Simulation summary

| crystal | symmetry | case | method | remark | result |
|---|---|---|---|---|---|
| FeIr9Ru2 | P4/mmm | - | r2SCAN + spin-orbit coupling | - | magnetocrystalline anisotropy constant 1.71 MJ/m³; anisotropy energy E_ani 1.8 meV per magnetic atom |
| GaPtYb | Pnma | - | r2SCAN meta-GGA | - | EFG tensor eigenvalue V_zz for Pt 23.3 ×10²¹ V/m²; EFG asymmetry parameter η at the Pt site 0.20 |
| ScTaO4 | Pnc2 | W on Ta's site, in the growth that favours it most | r2SCAN with HSE06 band edges | further charges may be stable | formation energy in the +1 charge state with the Fermi level at the valence band maximum -3.37 eV; formation energy in the 0 charge state with the Fermi level at the valence band maximum 0.47 eV; formation energy in the -1 charge state with the Fermi level at the valence band maximum 4.97 eV; formation energy in the -2 charge state with the Fermi level at the valence band maximum 9.78 eV; formation energy in the -3 charge state with the Fermi level at the valence band maximum 15.68 eV |
| Gd2AuAl6Si4 | R-3m | 197Au Mössbauer spectrum | r2SCAN meta-GGA | - | Au quadrupole splitting 0.82 mm/s; EFG tensor eigenvalue V_zz for Au 7.75 ×10²¹ V/m²; EFG asymmetry parameter η at the Au site 0.00 |
| SrLaVO4 | Cc | - | r2SCAN meta-GGA | - | Weiss temperature θ_W 33 K |
| barium orthoarsenate (Ba3(AsO4)2) | R-3m | Gd substituting for Ba, Wyckoff position 3a at (0, 0, 0), chemical potentials most favourable to the defect | r2SCAN with HSE06 band edges | - | formation energy in the +1 charge state with the Fermi level at the valence band maximum -2.29 eV; formation energy in the 0 charge state with the Fermi level at the valence band maximum 2.75 eV; formation energy in the -1 charge state with the Fermi level at the valence band maximum 6.41 eV |
| AlCo2Ho6 | Immm | - | r2SCAN meta-GGA | - | ΔE_hull 7 meV per atom |
| K2NiF4-type barium orthoplumbate | - | hole-type charge carriers | HSE06 + spin-orbit coupling | - | S (300 K, doping 1e+18 cm⁻³) 753 μV/K; S (300 K, doping 1e+19 cm⁻³) 555 μV/K; S (300 K, doping 1e+20 cm⁻³) 358 μV/K; S (300 K, doping 1e+21 cm⁻³) 170 μV/K |
| γ-indium monoselenide | - | - | HSE06 + spin-orbit coupling | - | intrinsic Seebeck coefficient along the c axis at 600 K -24 μV/K |
| AgAuZn2 | P4/mmm | - | r2SCAN meta-GGA | - | EFG tensor eigenvalue V_zz for Au 7.10 ×10²¹ V/m²; EFG asymmetry parameter η at the Au site 0.00; magnitude of the Au quadrupole coupling constant 93.9 MHz; highest ν_NQR(Au) 46.9 MHz |
| AuBa2Pt4Sn3 | P-4m2 | Mössbauer hyperfine parameters of 197Au | r2SCAN meta-GGA | - | Au quadrupole splitting 0.91 mm/s; EFG tensor eigenvalue V_zz for Au 8.62 ×10²¹ V/m²; EFG asymmetry parameter η at the Au site 0.00 |
| Au2Ca3PdSn3 | P-62m | - | r2SCAN meta-GGA | - | magnitude of the Pd quadrupole coupling constant 25.7 MHz; highest ν_NQR(Pd) 7.70 MHz; EFG tensor eigenvalue V_zz for Au 32.3 ×10²¹ V/m²; EFG asymmetry parameter η at the Au site 0.00; magnitude of the Au quadrupole coupling constant 428 MHz; highest ν_NQR(Au) 214 MHz |